compound  space group  system  method  result
ThTi2O6  C2/m  -  the Bethe-Salpeter equation (on r2SCAN's bands)  binding energy of the lowest singlet exciton by the Bethe-Salpeter equation 0.812 eV; height of the first bright exciton above the lowest singlet 93 meV; separation of the lowest singlet from the first that isn't dark 93 meV; total oscillator strength of the first bright exciton 1.86 per nm³; best-polarised oscillator strength of the first bright exciton 5.6 per nm³; height of the lowest singlet exciton above the lowest triplet 46.8 meV
Sb2O2ClF  No. 8  -  the Bethe-Salpeter equation (on r2SCAN's bands)  binding energy of the lowest singlet exciton by the Bethe-Salpeter equation 0.423 eV; height of the first bright exciton above the lowest singlet 0.000 meV; height of the lowest singlet exciton above the lowest triplet 778.6 meV
PbPd(CO3)2  No. 2  -  the Bethe-Salpeter equation (on r2SCAN's bands)  binding energy of the lowest singlet exciton by the Bethe-Salpeter equation 2.404 eV; height of the first bright exciton above the lowest singlet 1665 meV; total oscillator strength of the first bright exciton 0.24 per nm³; best-polarised oscillator strength of the first bright exciton 0.7 per nm³; height of the lowest singlet exciton above the lowest triplet 796.3 meV
Sr2NF  R-3m  -  the Bethe-Salpeter equation (on r2SCAN's bands)  binding energy of the lowest singlet exciton by the Bethe-Salpeter equation 0.450 eV; height of the first bright exciton above the lowest singlet 0.000 meV; separation of the lowest singlet from the first that isn't dark 0.000 meV; height of the lowest singlet exciton above the lowest triplet 72.2 meV
cerium thorium oxide (CeThO4)  No. 123  -  the Bethe-Salpeter equation (on r2SCAN's bands)  binding energy of the lowest singlet exciton by the Bethe-Salpeter equation 0.484 eV; height of the first bright exciton above the lowest singlet 96 meV; total oscillator strength of the first bright exciton 0.59 per nm³; best-polarised oscillator strength of the first bright exciton 0.9 per nm³; height of the lowest singlet exciton above the lowest triplet 14.2 meV
CuGaCl4  P-42c  -  the Bethe-Salpeter equation (on r2SCAN's bands)  binding energy of the lowest singlet exciton by the Bethe-Salpeter equation 0.727 eV; height of the first bright exciton above the lowest singlet 0.000 meV; total oscillator strength of the first bright exciton 0.31 per nm³; best-polarised oscillator strength of the first bright exciton 0.9 per nm³; height of the lowest singlet exciton above the lowest triplet 96.5 meV
LiNO2  No. 44  -  the Bethe-Salpeter equation (on r2SCAN's bands)  binding energy of the lowest singlet exciton by the Bethe-Salpeter equation 3.438 eV; height of the first bright exciton above the lowest singlet 2167 meV; total oscillator strength of the first bright exciton 0.19 per nm³; best-polarised oscillator strength of the first bright exciton 0.6 per nm³; splitting between the lowest singlet and triplet excitons 1018.3 meV
aluminum orthovanadate  No. 35  -  the Bethe-Salpeter equation (on r2SCAN's bands)  binding energy of the lowest singlet exciton by the Bethe-Salpeter equation 0.827 eV; height of the first bright exciton above the lowest singlet 632 meV; total oscillator strength of the first bright exciton 0.34 per nm³; best-polarised oscillator strength of the first bright exciton 1.0 per nm³; height of the lowest singlet exciton above the lowest triplet 85.5 meV
caesium silver indium chloride double perovskite  -  -  the Bethe-Salpeter equation (on r2SCAN's bands)  binding energy of the lowest singlet exciton by the Bethe-Salpeter equation 0.313 eV; separation of the lowest singlet from the first that isn't dark 305 meV
Cs2HgCl4  Pnma  -  the Bethe-Salpeter equation (on r2SCAN's bands)  binding energy of the lowest singlet exciton by the Bethe-Salpeter equation 1.241 eV; height of the first bright exciton above the lowest singlet 0.000 meV; separation of the lowest singlet from the first that isn't dark 0.000 meV; total oscillator strength of the first bright exciton 0.67 per nm³; best-polarised oscillator strength of the first bright exciton 2.0 per nm³; height of the lowest singlet exciton above the lowest triplet 644.6 meV
RaGeO3  No. 15  gap: G0W0  the Bethe-Salpeter equation (on r2SCAN's bands)  binding energy of the lowest singlet exciton by the Bethe-Salpeter equation 0.737 eV; height of the first bright exciton above the lowest singlet 249 meV; separation of the lowest singlet from the first that isn't dark 0.000 meV; total oscillator strength of the first bright exciton 0.50 per nm³; best-polarised oscillator strength of the first bright exciton 1.5 per nm³; height of the lowest singlet exciton above the lowest triplet 185.1 meV
cesium rubidium copper oxide (CsRbCu2O2)  No. 38  -  the Bethe-Salpeter equation (on r2SCAN's bands)  binding energy of the lowest singlet exciton by the Bethe-Salpeter equation 0.636 eV; height of the lowest singlet exciton above the lowest triplet 112.4 meV